Simulation summary

DFT-HSE06 gives C replacing O near the interface of an amorphous Al2O3 layer on amorphous In3GaZn2O8 (2.3 Å into the amorphous In3GaZn2O8 from interface 1) (remark: one site in one model; shallow levels aren't counted; includes a wider rearrangement of the stack) a stable charge across the gap of amorphous In3GaZn2O8 of 6 e.